First-principles data

layered hexagonal phase of GaN with a scandium cation fraction of 16.7%, constrained to stay flat, Ga$_{40}$Sc$_{8}$N$_{48}$ SQS supercell, one configuration, coherent with wurtzite (0001) at 0% biaxial strain by HSE06 on r2SCAN+rVV10 geometries (remark: not checked against measurements) -> energy of the highest occupied state measured from the wurtzite film's, with the anions as the common reference 0.60 eV, conduction band offset (this phase's CBM minus the wurtzite film's, aligned on the anions) 0.27 eV
gas-phase dissociation Ta(OMe) → Ta + OCH3 by PBE0-D3(BJ)//ωB97X-D3(BJ) (remark: not checked against measurements; includes a large, rough spin-orbit shift; an atom's spin-orbit lowering may be too small) -> bond dissociation energy (BDE) at 0 K 4.26 eV
clean GaN(000$\bar{1}$) 2x2, Ga adatom model, reaction H2(g) → H* + H* (dissociative adsorption; H goes to the N rest atom and H to the Ga adatom) at an adatom and the nearest rest atom (bare Ga and bare N), A = 1.05 nm² per surface cell by RPBE//r2SCAN+rVV10 (remark: not checked against measurements) -> E$_{ads}$ of the unreacted molecule (negative = bound) 0.01 eV, energy change on going from the separated reactants to the product -2.53 eV
clean Cu(111) surface, reaction Hf(NMe2)4 → Hf(NMe2)3* + NMe2* (Hf(NMe2)4 = tetrakis(dimethylamido)hafnium) at a full inhibitor layer of pyridine (bound by pyridine → C5H4N* + ½ H2; 4.7 per nm²), less one molecule per cell,, at a gas pressure of 10 Pa, in a 1.48 nm² simulation cell by transition-state theory on rev-vdW-DF2//r2SCAN+rVV10 (remark: not checked against measurements; from a constrained structure, not a true saddle; the final products' energy is unknown; the inhibitors move aside, over an unknown barrier; with estimated vibrations) -> log10 of net reaction events per site per second at 150 °C, disregarding competing reactions -32.1, log10 of net reaction events per site per second at 250 °C, disregarding competing reactions -27.0, log10 of net reaction events per site per second at 350 °C, disregarding competing reactions -23.5
gaseous ZnO, name: zinc monoxide by r2SCAN-D4//ωB97X-D3(BJ) (remark: not checked against measurements) -> anion vertical electron detachment energy (VEDE) 2.28 eV
H$_{2}$* dissociation into 2 H* on the N/Ti-terminated TiN(100) surface by r2SCAN+rVV10//rev-vdW-DF2 (remark: not checked against measurements) -> reaction energy for separately adsorbed reactants and products 0.36 eV
CN adsorbed on Si-terminated TiSi(210) (axes b < c < a) by rev-vdW-DF2 -> Bader charge on the adsorbate (net) -1.60 e, ΔΦ (after minus before adsorption) at one adsorbate per 0.97 nm² 0.16 eV, highest harmonic vibrational frequency of the adsorbate 1377 1/cm
zinc-blende Ge$_{0.5}$Si$_{0.5}$ (space group F$\bar{4}$3m), Sb-for-Si substitution (SbSi), ordered host, defect in charge state +1 by DFT-r2SCAN -> diagonal element of the isotropic on-site force-constant matrix of Sb 12.0 eV/Å²
3C-SiC (F-43m) with Ga on 3.12% of the C sites (1.5×10²¹ cm⁻³), periodic array of neutral dopants, at the undoped r2SCAN lattice, no spin-orbit coupling by LAK on r2SCAN geometries (remark: not checked against measurements; the valence band edge is ill-defined) -> computed mean energy of the majority-spin Ga p level in the gap (above the valence band edge) 0.80 eV, computed bottom of the majority-spin Ga p level in the gap (above the valence band edge) 0.48 eV, computed top of the majority-spin Ga p level in the gap (above the valence band edge) 1.05 eV, majority-spin Ga p gap-state occupancy 100 %, share on Ga of the majority-spin Ga p level in the gap 30 %
Ru (ruthenium metal) (space group P6$_{3}$/mmc), free-standing (11$\bar{2}$0) slab, 1.76 nm thick,, 13-atomic-layer film with current flowing along [0001] at 300 K by PBEsol on rescaled r2SCAN geometries (remark: not checked against measurements; functionals differ widely on its moments) -> ballistic conductance per unit width at E − E$_{F}$ = -0.2 eV 27.5 G₀/nm, ballistic conductance per unit width at E − E$_{F}$ = -0.1 eV 25.8 G₀/nm, ballistic conductance per unit width at E − E$_{F}$ = +0.1 eV 25.1 G₀/nm, ballistic conductance per unit width at E − E$_{F}$ = +0.2 eV 26.5 G₀/nm
monoclinic HfO2 (space group P21/c), vacancy of Hf, net spin 0 μB at charge 0 and 1 μB at charge -1 by HISS + one-dimensional multiphonon theory with HSE06 coupling (remark: a lower electronic state was found; the carrier changes its orbital on the way; one vibration describes it poorly; the host also self-traps holes; other routes probably dominate; such values missed their lab check badly, and real capture can be far faster) -> direct multiphonon-emission cross section for valence-band hole capture at 300 K, q = -1 3.8e-15 cm²
underdense amorphous InGaZnO$_{4}$ of density 5.53 g/cm³, Zn atom (bonded to 4 O; to 5 O without the defect; 3.79 Å from the defect) at an O vacancy holding one H (charge -1; as H on metal; the missing O was bonded to 2 In and 1 Ga; nearest metals In at 1.4 Å, In at 2.1 Å, Ga at 2.7 Å, Ga at 3.2 Å and Zn at 3.2 Å) by LAK on r2SCAN geometries (remark: such values missed their lab check; a learned potential made the glass; it may ionize in a larger cell; metals trap two of the electrons, and in HSE06 such forms are almost never as stable as charge +1) -> nuclear quadrupole coupling constant C_Q of ⁶⁷Zn -20.9 MHz
clean C54 TiSi$_{2}$(001) surface, F atom (bonded to Ti of the surface; one of 3 alike) of reacted ClF3 (split into Cl (on Ti) and 3 × F (on Ti)), coverage 0.64 × 10¹⁴ cm⁻² by r2SCAN ΔSCF on r2SCAN+rVV10 geometries (remark: its lab check passed, but had no case like this; the thin slab distorts; the surface is metastable, as it has a lower form; other products may be lower) -> F 1s binding energy (referenced to the Fermi level, calibrated to one measured line) 683.69 eV
capacitor at V = 0 (film: wurtzite AlN (0001), both electrodes: TiN (111) with Ti termination), 12 cation planes thick, rock-salt TiN strained to fit the film, abrupt single-domain model, at the interface that the polarization points toward by r2SCAN+rVV10 (remark: not checked against measurements; the film reconstructed here) -> 2D density of Al(film)···Ti(electrode) close contacts 36.0 per nm², length of the shortest contact between aluminum in the film and titanium in the electrode 2.88 Å, mean contact distance between the film's aluminum and the electrode's titanium atoms 2.88 Å
Si(100)-(2×1):F with one F on each dimer atom, etch step F(g) → F (on the site's own Ge), with the surface's Si-Si and Ge-F parted (the first reaction of F• near the Ge-Si back bond of (*Si)GeF3; once the site has reacted with 2 F2; Ge in place of the reacting Si atom), surface area of 1.18 nm² per cell by r2SCAN+rVV10 -> zero-point energy correction to the reaction energy, from separated reactants to product 0.06 eV
Si substituting for Ni at the coincidence interface of Si-terminated NiSi2(111) with Ti-terminated TiN(111), antisite areal density 1/0.88 nm⁻², 7:12 coincidence-site supercell, twisted by 10.9°, with -2.8% and -2.8% strain on TiN by RPBE (remark: the same calculation in r2SCAN missed its lab check; an idealized interface, with no sites tried inside the TiN; the conductor would break within itself first) -> negative of the Rice–Wang embrittling potency for an antisite atom on the NiSi$_{2}$ fracture surface 0.15 eV
a Ga vacancy near the interface of pseudomorphic Al0.5Ga0.5N on GaN(0001), 6.0 Å into the Al0.5Ga0.5N from interface 2, the N face, (000-1), of GaN against Al0.5Ga0.5N, at a site bonded to 4 N, Fermi level at the VBM of GaN, against α-Ga by HISS (remark: one site in one model; the defect moves or rebonds away from this site; a hybrid's energy for a metal is a doubtful reference; not checked against measurements) -> E^f (q = +3) 5.85 eV, E^f (q = +2) 7.00 eV
hydrogenated a-C containing 36 atom % H (C$_{96}$H$_{54}$ supercell), one N2 molecule, deepest energy well in a single cell, centered 2.33 Å from the closest atom of the undisturbed matrix, with a closest contact of 2.41 Å between N and H by r2SCAN+rVV10 (remark: not checked against measurements; the glass is a bond-switching model; for the intact gas, which may also react with the glass) -> insertion energy (from the gas phase, negative when bound) -0.13 eV, zero-point vibrational energy (ZPVE) correction to the solution energy 0.04 eV
clean (10$\bar{1}$0)-oriented AlN surface, C atom (bonded to 3 H and N; one of 2 alike) of intact adsorbed SiMe3(NMe2), coverage 1.08 × 10¹⁴ cm⁻² by r2SCAN ΔSCF on r2SCAN+rVV10 geometries (remark: not checked against measurements; at best metastable, as a reacted form is lower) -> C 1s CLS (reference: C bonded to 3 H and 1 N in gaseous TMSDMA) -0.22 eV, C 1s core-level shift in the initial-state approximation, referenced to C bonded to 3 H and N in gaseous Me3SiNMe2 1.24 eV, final-state term of ΔE$_{B}$(C 1s) relative to C bonded to 3 H and N in gaseous (CH3)3SiN(CH3)2 -1.46 eV
zinc-blende boron monophosphide, Sn-for-B substitution (SnB) by DD-RSH-CAM + a hydrogenic model with r2SCAN's band mass (remark: this method missed its lab check) -> (+/0) donor level above the valence band 1.90 eV, (+/0) donor level below the conduction band 0.06 eV
the gas-phase reaction Mg(NEt2)2 + H2O → Mg(NEt2)(OH) + HNEt2 by PBE0-D3(BJ) (remark: not checked against measurements) -> molar enthalpy of reaction, Δ_rH_m, at 298 K -49.1 kJ mol⁻¹, ΔrS(298 K, 1 bar) 46 J/(mol K)
clean α-Al$_{2}$O$_{3}$(0001), C atom (bonded to 3 H and C) of intact adsorbed EtOH, coverage 0.73 × 10¹⁴ cm⁻² by PBEsol ΔSCF on r2SCAN+rVV10 geometries -> C 1s binding energy (referenced to the vacuum level of the adsorbate-free surface, calibrated to one measured line) 290.49 eV
cleavage of the Si-O bond in the hydrogen silsesquioxane model cluster SiH$_{2}$(OSiH$_{3}$)-OSiH$_{3}$ by aqueous HF, 3 added explicit waters, c(etchant) = 1 mol/L, along the associative path by LC-ωPBE-D3(BJ)/SMD//B3LYP-D4 (remark: this method missed its lab check; the change with temperature is unreliable) -> log10 of the per-bond transition state theory rate in s⁻¹ at 80 °C in 1 M etchant 3.8
conversion of HF and SiH(OH)$_{2}$(SiH$_{3}$) to SiF(OH)$_{2}$(SiH$_{3}$) and H$_{2}$ in an aqueous medium, un-ionized molecules at 1 M in pure water, without explicit solvation by LC-ωPBE-D3(BJ)/SMD//B3LYP-D4 (remark: checked against only a few measurements; the continuum hydrates HF too weakly) -> ΔG$_{rxn}$ at 25 °C -121.4 kJ mol⁻¹